First-principles data

[derived from perturbation theory for the dielectric response (r²SCAN)] MgSn6Ge7Te14 (R3, no. 146): mean Born effective charge Z* of germanium = 6.18 e, maximum refractive index n over all polarization directions = 6.35